Within r2SCAN+D3(BJ), a two-dimensional (2D) nanosheet of HfTe$_{6}$TiZr in #8 (1 layer thick) is found to have a ⟨d$_{NN}$⟩ of 2.830 Å, an out-of-plane distance between the outermost atoms of 3.576 Å, an a of 3.915 Å and a unit-cell parameter b of 20.34 Å.
Ru$_{4}$VZr$_{5}$(110) in #123 (thickness t = 4.6 Å) was studied in PBEsol (remark: not the ground state; doubtful), where its ⟨d$_{NN}$⟩ equals 2.607 Å, its film thickness t from the outermost nuclear positions equals 2.365 Å and its minimum interatomic distance equals 2.588 Å.
Within r2SCAN+D3(BJ), a two-dimensional (2D) nanosheet of PtS$_{4}$V in #12 (2-layer) is found to have a ⟨d$_{NN}$⟩ of 2.346 Å, an out-of-plane distance between the outermost atoms of 8.413 Å and a mean interlayer d-spacing of 5.408 Å.
F$_{8}$LaSr$_{2}$(001) in #71 (thickness t = 6.1 Å) was studied in r2SCAN, where its ⟨d$_{NN}$⟩ equals 2.409 Å, its film thickness t from the outermost nuclear positions equals 4.008 Å and its minimum interatomic distance equals 2.347 Å.
HfSi$_{2}$Ti$_{2}$(100) in #127 (thickness t = 10.3 Å) was studied in r2SCAN, where its ⟨d$_{NN}$⟩ equals 2.540 Å, its film thickness t from the outermost nuclear positions equals 8.944 Å and its minimum interatomic distance equals 2.385 Å.
A thin film exposing the (110) face of BaInSr (t ≈ 14 Å, outermost Ba atoms replaced with Na) was studied in PBEsol, where its ⟨d$_{NN}$⟩ equals 3.397 Å, its out-of-plane distance between the outermost atoms equals 11.31 Å and its nearest-neighbour distance from a substitution site to the rest of the slab equals 3.383 Å.
Within r2SCAN, the (001) surface of MoNiB2 in Pnma (8.9 Å film) is found to have a ⟨d$_{NN}$⟩ of 1.982 Å, a film thickness t from the outermost nuclear positions of 7.906 Å and a minimum interatomic distance of 1.794 Å.
Within r2SCAN, the (100) surface of Sr2Pd in I4/mcm (7.4 Å film) is found to have a ⟨d$_{NN}$⟩ of 2.982 Å, a film thickness t from the outermost nuclear positions of 6.379 Å and a minimum interatomic distance of 2.955 Å.